RPBE//rev-vdW-DF2 gives CO2* dissociation to CO* + O* on O/Ru(0001) with an initial coverage of 5.9 O atoms/nm² (surface cell area 1.02 nm²) (remark: the barrier may be too high, as the path starts above the reactants' lowest state; the reactant is unbound in this method, so this means little) an Ea from the adsorbed reactant of 1.18 eV.